{"compound": "Hf3Ti2In intermetallic", "space_group": "Cmmm", "system": "(010) surface, 13.2 Å thin film", "method": "SOGGA", "remark": "doubtful: it includes the strain energy of another functional's geometry", "surface energy [J/m2]": 2.24}
{"compound": "barium palladium germanide BaPdGe3", "space_group": "I4mm", "system": "(100) surface, 6.8 Å thin film", "method": "HSE12s", "remark": "doubtful: it includes the strain energy of another functional's geometry", "surface energy [J/m2]": 0.74}
{"compound": "Ni4Cu3Al intermetallic", "space_group": "I4/mmm", "system": "(100) surface, 9.0 Å thin film", "method": "HSE12s", "remark": "doubtful: it includes the strain energy of another functional's geometry", "surface energy [J/m2]": 1.79}
{"compound": "AgCu2 intermetallic", "space_group": "P-3m1", "system": "(11-20) surface, 4.0 Å thin film", "method": "PET-MAD-S 1.6 (machine-learned potential)", "surface energy [J/m2]": 1.45}
{"compound": "cadmium arsenide CdAs2", "space_group": "P41212", "system": "(001) surface, 15.5 Å thin film", "method": "DFT-LDA", "remark": "doubtful: it includes the strain energy of another functional's geometry", "surface energy [J/m2]": 0.46}
{"compound": "kotulskite (PdTe)", "system": "(10-10) surface, 14.4 Å thin film", "method": "r2SCAN+rVV10", "remark": "doubtful: it includes the strain energy of another functional's geometry", "surface energy [J/m2]": 0.67}
{"compound": "MnNi2Zn intermetallic", "space_group": "Fm-3m", "system": "(110) surface, 6.0 Å thin film", "method": "HSE", "remark": "doubtful: it includes the strain energy of another functional's geometry", "surface energy [J/m2]": 1.76}
{"compound": "WRuGe2", "space_group": "Fm-3m", "system": "(110) surface, 6.5 Å film", "method": "r2SCAN+D3(BJ)-ATM", "surface energy [J/m2]": 1.36}
{"compound": "CoPtNi2Al4 intermetallic", "space_group": "P4mm", "system": "(110) surface, 6.1 Å thin film", "method": "GGA-PBEsol", "surface energy [J/m2]": 1.79}
{"compound": "MnKSbI6(11-20) surface", "space_group": "P312", "system": "7.6 Å thin film", "method": "r2SCAN+rVV10", "remark": "doubtful: it includes the strain energy of another functional's geometry", "surface energy [J/m2]": 0.15}
{"compound": "platinum sulfide PtS2", "space_group": "Fd-3m", "system": "(001) surface, 5.0 Å thin film", "method": "TPSS", "remark": "doubtful: it includes the strain energy of another functional's geometry", "surface energy [J/m2]": 0.70}
{"compound": "Sc2TeSe(11-20) surface", "space_group": "P-6m2", "system": "7.7 Å thin film", "method": "PET-OMat-S (machine-learned potential)", "surface energy [J/m2]": 0.69}
{"compound": "Ni3Au2In2 intermetallic", "space_group": "R-3m", "system": "(0001) surface, 20.0 Å thin film", "method": "r2SCAN+rVV10", "surface energy [J/m2]": 1.50}
{"compound": "Au7Ag2In2 intermetallic", "space_group": "C2/m", "system": "(110) surface, 18.6 Å thin film", "method": "HISS", "remark": "doubtful: it includes the strain energy of another functional's geometry", "surface energy [J/m2]": 0.89}
{"compound": "Sc4Ru2ZnGa intermetallic", "space_group": "R-3m", "system": "(11-20) surface, 9.1 Å thin film", "method": "HSE", "remark": "doubtful: it includes the strain energy of another functional's geometry", "surface energy [J/m2]": 1.57}
{"compound": "silver indium titanium sulfide AgInTiS3", "space_group": "Cmcm", "system": "(010) surface, 7.6 Å thin film", "method": "HISS", "remark": "doubtful: it includes the strain energy of another functional's geometry", "surface energy [J/m2]": 0.41}